When vacancy-ordered double perovskite Rb2PdCl6 is calculated with HSE06, the electronic permittivity is 3.46, the refractive index is 1.86, the birefringence is 0.000, the reflectance below the gap is 0.091 and the electronic polarisability is 25.2 Å³ per formula unit.

We ran HSE06 on CuMg14ZnO16 (P4/mmm) and found that its electronic permittivity is 3.22, its refractive index is 1.79, its birefringence is 0.034, its reflectance below the gap is 0.081 and its electronic polarisability is 30.3 Å³ per formula unit.